At the transition-state theory on HSE06-D3(BJ)//r²SCAN+rVV10 level, H2O adsorbed on a full inhibitor layer of HCOOH (bound by HCOOH + OH* → CHO2* + H2O; 6.7 per nm²) on amorphous HfO2 surface with an OH density of 6.7 nm⁻² (supercell area 1.19 nm², p_gas = 10 Pa) (remark: r2SCAN+rVV10 missed its lab check on layers' densities and losses; one patch of a glass that a learned potential made) shows a log10 of the equilibrium fractional coverage by the intact molecule, ignoring reactions (250 °C) of -6.8. At the transition-state theory on optB88-vdW//r²SCAN+rVV10 level, tricarbonyl(trimethylenemethane)ruthenium adsorbed on a full inhibitor layer of p-toluidine (bound by toluidine → C7H8N* + ½ H2; 1.9 per nm²), less one molecule per cell, on bare (0001) face of ruthenium (supercell area 1.57 nm², p_gas = 10 Pa) (remark: not checked against measurements; with estimated vibrations) shows a log10 of the equilibrium fractional coverage by the intact molecule, ignoring reactions (250 °C) of 0.0. At the transition-state theory on optB88-vdW//r²SCAN+rVV10 level, H2 adsorbed on methyl-terminated amorphous SiO2 (model SiOCH, 2.8 Si-CH3 nm⁻² and 1.4 OH nm⁻²) with WCl5 chemisorbed via O-H* + WCl5 → O-WCl4* + HCl (supercell area 1.45 nm², p_gas = 10 Pa) (remark: not checked against measurements; one patch of a glass that a learned potential made; the reference surface relaxed to a lower form; the slab may have a lower form) shows a log10 of the equilibrium fractional coverage by the intact molecule, ignoring reactions (250 °C) of -6.8. At the transition-state theory on optB88-vdW//r²SCAN+rVV10 level, Mo(CO)6 adsorbed on a full inhibitor layer of methanesulfonic acid (bound by MeSO3H → CH3SO3* + ½ H2; 5.6 per nm²), less one molecule per cell, on clean TiN (100) facet (supercell area 1.78 nm², p_gas = 10 Pa) (remark: not checked against measurements; with estimated vibrations) shows a log10 of the equilibrium fractional coverage by the intact molecule, ignoring reactions (250 °C) of -3.8. At the transition-state theory on r²SCAN+rVV10 level, MoO2Cl2 adsorbed on a full inhibitor layer of butanethiol (bound by BuSH → C4H9S* + ½ H2; 5.9 per nm²), less one molecule per cell, on bare (110) face of molybdenum (supercell area 1.54 nm², p_gas = 10 Pa) (remark: not checked against measurements; it binds more strongly between the inhibitors; the adsorbed precursor is ionized, so this holds only at about one per cell; with estimated vibrations) shows a log10 of the equilibrium fractional coverage by the intact molecule, ignoring reactions (400 °C) of -5.3. At the transition-state theory on optB88-vdW//r²SCAN+rVV10 level, tetrakis(dimethylamido)hafnium adsorbed on a full inhibitor layer of butyltrihydroxysilane (bound by Si(nBu)(OH)3 → SiC4H11O3* + ½ H2; 5.4 per nm²), less one molecule per cell, on bare (110) face of tungsten (supercell area 1.48 nm², p_gas = 10 Pa) (remark: not checked against measurements; the reference layer relaxed to a lower form; with estimated vibrations) shows a log10 of the equilibrium fractional coverage by the intact molecule, ignoring reactions (250 °C) of -8.1. According to transition-state theory on rev-vdW-DF2//r²SCAN+rVV10, triethylaluminium adsorbed on a full inhibitor layer of aniline (bound by aniline → C6H6N* + ½ H2; 5.4 per nm²) on bare (111) face of copper (supercell area 1.48 nm², p_gas = 10 Pa) (remark: not checked against measurements; with estimated vibrations) has a log10 of the equilibrium fractional coverage by the intact molecule, ignoring reactions (250 °C) of -9.5.